crystal, functional, remark, stretched Al-I bond length in the TS geometry (bond breaking) [Å], q_Bader(ads) at the TS [e], zero-point energy correction to the forward activation energy [eV]
the reaction AlH(CH3)I* → AlH(CH3)* + I* on Al/Cu-terminated θ-CuAl2(101), rev-vdW-DF2, the saddle has no imaginary mode on a rigid slab, 3.57, -0.22, -0.02